Task: estimate the HSE06 result for Pb3CdSnTe5 in R3m (R3m ordered phase, 21% dissimilar pairs).
Answer: computed band gap 0.72 eV

Task: estimate the SOGGA result for C16H12N8Te2 in P-1 (remark: doubtful).
Answer: directionally averaged hole effective mass (harmonic mean) 4.486 m_0

Task: estimate the LDA result for MnCo2PdNi4 in Pmmm.
Answer: computed band gap 0.00 eV

Task: estimate the PBEsol result for Pb4Sn3Se2Te5 in R3m (-2.25% biaxial strain in the (0001) plane).
Answer: energy relative to the unstrained structure 6.977 meV atom⁻¹ and average in-plane stress (σxx + σyy)/2 (tensile > 0) -1.613 GPa